First-principles data

When chromium incorporated on the gallium sublattice (site 1 of 2) in hexagonal GaSe (P-6m2, #187) (site fraction 1/16) is calculated with PET-OMat-S+D3(BJ) (machine-learned potential), the energy of substitution is 1.75 eV.
When bismuth incorporated on the aluminum sublattice (11-fold site) in trigonal Cu2Al3 (P-3m1, #164) (site fraction 1/18) is calculated with HSE06 hybrid DFT, the energy of substitution is 1.76 eV.